r2SCAN meta-GGA run on NbAsP (C2/m, #12), neutral antisite phosphorus on the arsenic sublattice, 36-atom host supercell, chemical potentials taken from the elemental phases (remark: doubtful: it includes the strain energy of another functional's geometry) finished: defect formation enthalpy ΔHf = -0.27 eV
MACE-MPA-0 (machine-learned potential) run on stannite Cu2HgSnSe4, neutral antisite selenium on the tin sublattice, 32-atom host supercell, chemical potentials taken from the elemental phases finished: defect formation enthalpy ΔHf = 2.00 eV
r2SCAN meta-GGA run on Ge4S7Se (R3m), neutral S vacancy (site 2 of 3), 24-atom cell, from the pure elements (remark: doubtful: it includes the strain energy of another functional's geometry) finished: defect formation enthalpy ΔHf = 1.06 eV
SevenNet-0 (machine-learned potential) run on Sc2InAlO6 (R3, #146), neutral antisite aluminum on the indium sublattice, 40-atom host supercell, chemical potentials taken from the elemental phases finished: defect formation enthalpy ΔHf = -3.19 eV
rev-vdW-DF2 run on ScGe2SbTe5 (P3m1), neutral Ge vacancy (site 1 of 2), 36-atom cell, from the pure elements finished: defect formation enthalpy ΔHf = 0.50 eV
SevenNet-l3i5 (machine-learned potential) run on Mn3Ge (Pm-3m, #221), neutral manganese vacancy, 32-atom supercell, Mn-rich conditions finished: defect formation enthalpy ΔHf = 0.92 eV
PET-OMat-S (machine-learned potential) run on YAlSi (Cmcm, #63), neutral silicon vacancy, 36-atom host supercell, chemical potentials taken from the elemental phases finished: defect formation enthalpy ΔHf = 1.36 eV
DFT-LDA run on PdSeS (P2_1/c, #14), neutral selenium vacancy, 24-atom host supercell, chemical potentials taken from the elemental phases (remark: doubtful: it includes the strain energy of another functional's geometry) finished: defect formation enthalpy ΔHf = 2.08 eV
DFT-LDA run on MoN (P63/mmc), neutral N vacancy, 32-atom cell, N-rich (remark: doubtful: it includes the strain energy of another functional's geometry) finished: defect formation enthalpy ΔHf = 2.27 eV
SevenNet-l3i5 (machine-learned potential) run on ordered Hf0.75Zr0.25O2 (Amm2, #38), neutral oxygen vacancy (site 3 of 6), 24-atom host supercell, chemical potentials taken from the elemental phases finished: defect formation enthalpy ΔHf = 6.06 eV
DFT (PBEsol) run on Ge (P-3m1, #164), neutral vacancy, 36-atom supercell at +1.5% equibiaxial strain parallel to (0001), pure elements as reservoirs finished: defect formation enthalpy ΔHf = 2.35 eV [expt.: Ge (Fd-3m): vacancy formation energy 2 eV (quenching)]
DFT (PBE) run on Ti2BSn (P6_3/mmc, #194), neutral titanium vacancy, 32-atom host supercell, chemical potentials taken from the elemental phases (remark: doubtful: it includes the strain energy of another functional's geometry) finished: defect formation enthalpy ΔHf = 5.15 eV
MACE-MPA-0 (machine-learned potential) run on Ga2PSb (R3m), neutral Ga vacancy (next to 1 P and 3 Sb), 32-atom cell, from the pure elements finished: defect formation enthalpy ΔHf = 1.33 eV
PET-OMat-S (machine-learned potential) run on LaPd5 (P6/mmm, #191), neutral palladium vacancy (6-fold site), 36-atom supercell, Pd-rich conditions finished: defect formation enthalpy ΔHf = 0.96 eV
DFT-LDA run on rutile-type SiO2, neutral silicon vacancy, 24-atom supercell, O-rich conditions (remark: doubtful) finished: defect formation enthalpy ΔHf = 5.34 eV
DFT (PBE) run on HfZrTi2W8 (P3m1, #156), neutral antisite tungsten on the titanium sublattice (next to 3 Ti, 12 W and 1 Zr), 36-atom host supercell, chemical potentials taken from the elemental phases finished: defect formation enthalpy ΔHf = 1.04 eV
DFT (PBE) run on KLaTi2O6 (Cm), neutral O vacancy (site 1 of 4), 30-atom cell, from the pure elements finished: defect formation enthalpy ΔHf = 5.06 eV
DFT (PBE) run on Na2PtC2 (P-3m1, #164), neutral sodium self-interstitial, 30-atom host supercell, chemical potentials taken from the elemental phases (remark: doubtful) finished: defect formation enthalpy ΔHf = -0.14 eV
DFT (PBE) run on ordered Ge1.5Si1.5N4 (R3, #146), neutral nitrogen vacancy (next to 3 Si), 28-atom host supercell, chemical potentials taken from the elemental phases (remark: doubtful: it includes the strain energy of another functional's geometry) finished: defect formation enthalpy ΔHf = 5.09 eV
SevenNet-0 (machine-learned potential) run on Ta2O5 (Cmmm, #65), neutral tantalum vacancy, 28-atom supercell, O-rich conditions finished: defect formation enthalpy ΔHf = 2.86 eV
DFT (PBEsol) run on Mo2GaC MAX phase, neutral molybdenum vacancy, 32-atom host supercell, chemical potentials taken from the elemental phases finished: defect formation enthalpy ΔHf = 1.41 eV
DFT (PBE) run on ordered Mg0.5Cd0.5 (P3m1, #156), neutral cadmium vacancy (site 3 of 3), 24-atom supercell, Mg-rich conditions (remark: doubtful) finished: defect formation enthalpy ΔHf = 0.57 eV
DFT (PBEsol) run on rock-salt SnSb (Fm-3m, #225), neutral antisite antimony on the tin sublattice, 32-atom supercell, Sb-rich conditions finished: defect formation enthalpy ΔHf = 0.02 eV
vdW-DF-C09 run on BiSb3SeTe5 (Cm, #8), neutral antimony self-interstitial, 30-atom host supercell, chemical potentials taken from the elemental phases (remark: doubtful: it includes the strain energy of another functional's geometry) finished: defect formation enthalpy ΔHf = 2.57 eV
PBEsol+D3 run on Ba2PCl (R-3m), neutral P-on-Cl antisite, 28-atom cell, from the pure elements (remark: doubtful: it includes the strain energy of another functional's geometry) finished: defect formation enthalpy ΔHf = 4.41 eV
r2SCAN+D3(BJ) run on InAs (P3m1, #156), neutral indium self-interstitial, 36-atom supercell, As-rich conditions (remark: doubtful: it includes the strain energy of another functional's geometry) finished: defect formation enthalpy ΔHf = 2.86 eV
DFT (PBEsol) run on ordered Ge0.5Si2.5N4 (Pm, #6), neutral lithium interstitial, 28-atom host supercell, chemical potentials taken from the elemental phases finished: defect formation enthalpy ΔHf = 1.73 eV
DFT (PBE) run on Ti2P (P-62m, #189), neutral phosphorus vacancy (site 2 of 2), 27-atom supercell, P-rich conditions finished: defect formation enthalpy ΔHf = 3.75 eV
r2SCAN meta-GGA run on TiPdSi2 (Pmn2_1, #31), neutral titanium vacancy, 32-atom host supercell, chemical potentials taken from the elemental phases (remark: doubtful: it includes the strain energy of another functional's geometry) finished: defect formation enthalpy ΔHf = 1.66 eV
DFT (PBEsol) run on MgTa2O6 (Pmn2_1, #31), neutral tantalum vacancy, 36-atom host supercell, chemical potentials taken from the elemental phases finished: defect formation enthalpy ΔHf = 17.93 eV
PET-MAD-S 1.6 (machine-learned potential) run on WMoN2 (P63/mmc), neutral H interstitial, 32-atom cell, from the pure elements finished: defect formation enthalpy ΔHf = 1.67 eV
DFT (PBE) run on B2 RuAl (Pm-3m, #221), neutral aluminum vacancy, 32-atom supercell, Al-rich conditions (remark: doubtful: it includes the strain energy of another functional's geometry) finished: defect formation enthalpy ΔHf = 4.15 eV